r²SCAN+rVV10 gives Ba3Ge4Se (P-43m) a density of 4.85 g/cm³, an energy above competing phases of 163 meV/atom and a cohesive energy of 4.12 eV/atom.